First-principles data

* Cr₃Rh₄Ge in I4/mmm: r2SCAN meta-GGA net magnetic moment 0.0 μB per atom
* NiPdTe₃ in Cmc2₁: r2SCAN meta-GGA colour CIELAB (L*) 82, colour CIELAB (a*) 2, colour CIELAB (b*) 6, colour CIELAB (C*) 6
* Sn₂Se₃ in R3̄c: r2SCAN+rVV10 states at Fermi level with spin-orbit coupling 0.53 per eV per atom
* Y₂Pt₃GaAl₄ in P4̄m2: r2SCAN meta-GGA states at the Fermi level per eV per atom of its element (Y 4d) 0.97, states at the Fermi level per eV per atom of its element (Pt 5d) 0.27, states at the Fermi level per eV per atom of its element (Ga 4s) 0.045, states at the Fermi level per eV per atom of its element (Ga 4p) 0.26, states at the Fermi level per eV per atom of its element (Al 3p) 0.50